First-principles data

When the (001) surface of intermetallic TaNb2 in Fmmm, No. 69 (thickness t = 7.0 Å) is calculated with PET-OMat-S (machine-learned potential), the surface energy γ is 1.97 J m-2.
We ran DFT (PBE) on the (001) surface of Au in Fm-3m (12.5 Å film) and found that its density of electronic states g(E) within roughly 0.2 eV on either side of the Fermi level is 0.326 states/eV per atom.
We ran PW91 on the (11-20) surface of manganese palladium telluride MnPdTe2 in P-3m1, No. 164 (thickness t = 6.2 Å) and found that its density of electronic states g(E) within roughly 0.2 eV on either side of the Fermi level is 0.519 states/eV per atom, its spin polarisation of the electronic states near the Fermi level is 26.26 % and its max. atomic spin moment ms is 3.852 μB.
We ran B3LYP on an iodine dopant on a tellurium site (6-fold site) in a sheet of tin bismuth telluride SnBi2Te4 (6.25% I-doped) and found that its calculated widest band gap in the vicinity of the Fermi level is 1.089 eV and its calculated E_LUMO − E_HOMO is 0.000 eV.